First-principles data

crystal & symmetry & case & theory & remark & result & expt. \\
\hline
Nb3MoSe8 & #6 & - & linear response in r2SCAN & - & λ_e-ph 2.06 & - \\
Zr3GaC & Cmcm & (010) surface & r2SCAN meta-GGA & - & E_vac − E_F 3.90 eV & - \\
Tm10In3Sb3 & P-62m & - & r2SCAN+rVV10 & - & intermediate-to-maximum principal plasma frequency ratio 1; flat-surface absorptance averaged over the solar spectrum 50 %; visible light transmission (VLT) at 10 nm film thickness 29 %; −ε′/ε″ (633 nm) 0.00; 633 nm reflectivity 49 %; polarization-dependent reflectance difference (633 nm) 2 points & - \\
Th4Co3Sb8 & P-4m2 & - & r2SCAN+rVV10 & the magnetic order is undecided & maximum local moment m_max 1.28 μB; net magnetization 0.10 T; magnitude of the spin polarization at the Fermi level 0.00 %; E(lowest non-FM order) − E(FM) 0.0 meV per magnetic atom & - \\
CdGa4As4S & R3m & - & r2SCAN meta-GGA & - & r2SCAN electron-phonon coupling constant λ at a doping of 0.1 holes per atom 0.38; ω_log (r2SCAN, 0.1 holes/atom) 15.2 meV; r2SCAN superconducting transition temperature from anisotropic theory with 0.1 holes per atom 0.4 K; r2SCAN superconducting transition temperature at a doping of 0.1 holes per atom 0.4 K & - \\
NbPt2 & #71 & - & DFT (PBEsol) & - & mass density 17.20 g/cm^3; energy above the convex hull of competing phases -44 meV atom⁻¹; N(E_F) 0.54 per eV per atom & - \\
CePt3B & P4mm & - & r2SCAN meta-GGA & - & formation energy per atom -0.97 eV atom⁻¹ & - \\
(100)-oriented CaAl2O4 surface & #227 & - & r2SCAN meta-GGA & may be polar & E_surf 1.74 J/m2 & - \\
LuY3N4 & #65 & - & r2SCAN meta-GGA & - & calculated minimum direct band gap 0.49 eV & - \\
ZnAuF5 & #2 & - & r2SCAN meta-GGA & - & magnetization M 0.00 Bohr magnetons per atom & - \\
Sc4Cd3Zn & #123 & - & r2SCAN meta-GGA & - & calculated band gap 0.00 eV & - \\
AlHf4N3 & P63/mmc & - & r2SCAN, with independent particles & - & imaginary part of the film's refractive index at 248 nm 1.25; Re(ñ) of the film at 248 nm 1.94 & - \\
ThRhSi3 & I4mm & - & r2SCAN meta-GGA & - & hyperbolic bandwidth 0.00 eV; C* (CIE L*C*h) 3; CIELAB L* 78.4; a* -1; b* color value (+ yellow, − blue) 3; minimum plasma energy over polarizations 2.82 eV & - \\
TlBa2NbO6 & C2/m & - & r2SCAN meta-GGA & - & calculated band gap 2.57 eV & - \\
stannite Cu2ZnSiTe4 & I-42m & - & HSE06 hybrid DFT & - & calculated minimum direct band gap 1.11 eV; calculated band gap in the presence of spin-orbit coupling 0.80 eV & band gap = 1.47 eV (tetragonal), band gap = 1.47 eV (stannite, 300 K, direct) \\
Ca6MnO8 & Fm-3m & - & HSE06 hybrid DFT & with a line 100% as strong at 358 cm⁻¹ & strongest IR-active phonon frequency from the HSE06 hybrid functional 258 cm⁻¹ & - \\
Co2MnAl & Fm-3m & - & r2SCAN meta-GGA & - & calculated band gap 0.00 eV & - \\
Dy2MgTiO6 & P21/c & (010) surface & DFT (PBEsol) & - & E_surf 1.35 J/m2 & - \\
PdGeS & #29 & - & r2SCAN meta-GGA & - & V/N 17.3 Å^3/atom & - \\
PdTe & P42/mmc & - & Boltzmann equation in r2SCAN & without scattering by electrons; metallic, and in good metals electrons carry most of the heat; the lattice part leaves out scattering by electrons, so may be too high & κ_L anisotropy (max/min) at 300 K from the r²SCAN phonon BTE 2.02; smallest principal value of the lattice thermal conductivity tensor at 300 K from the Boltzmann transport equation with r²SCAN 4.79 W/(m·K); average κ_L (r2SCAN, 300 K) 8.04 W/(m·K) & - \\
CdAsP & #24 & - & Boltzmann equation in r2SCAN+rVV10 & - & fraction of the phonon thermal conductivity carried by interband tunneling at 300 K (r2SCAN BTE) 2.00 %; κ_L anisotropy (max/min) at 300 K from the r²SCAN phonon BTE 1.77; smallest principal value of the lattice thermal conductivity tensor at 300 K from the Boltzmann transport equation with r²SCAN 3.47 W/(m·K); mean phonon Γ/ω at 300 K (r2SCAN BTE) 1.50 %; average κ_lat (r2SCAN+vdW, 300 K) 4.6 W/(m·K) & - \\
LiGaS2 & #33 & - & a fit to the RPA's screening (on r2SCAN's bands) & - & inverse screening length 1.22 Å⁻¹ & - \\
Ge2MoO5 & P21/c & wavelength: 248, thickness: 2000, diameter: 50, bias: 3, gap: HSE06, bands: semilocal & a photodiode's simulation (drift-diffusion, with HSE06's gap and AMSET on r2SCAN's bands) & - & bandwidth (BW) as a photodiode 0.14 GHz; QE at 248 nm 100 %; bandwidth-efficiency product (BEP) 0.14 GHz; saturation current density J_sat 9.1 A/cm² & - \\
Th2CuC2 & I4/mmm & - & phonons alone in r2SCAN, at 300 K & - & electron mean free path λ at 300 K (r2SCAN) 6.2 nm & - \\